Simulation summary

compound & symmetry & functional & remark & energy of mixing from K2N2F and Rb2N2F in the C2/m structure [meV/atom] \\
\hline
F2 K3 N4 Rb1 & Cm & AM05 & doubtful: it includes the strain energy of another functional's geometry & 3.1 \\